Simulation summary

At the r²SCAN level, an extra Na atom in amorphous Ni50Zr50 (relaxed from the largest voids, mean over sites) (remark: a learned potential made the glass) shows a QTAIM charge of Na at the equilibrium position of 0.70 e, a Bader volume of Na at rest of 7.7 Å³, a μ(Na) at the equilibrium site of 0 μ_B and a minimum interatomic distance to Na at its resting site of 2.61 Å.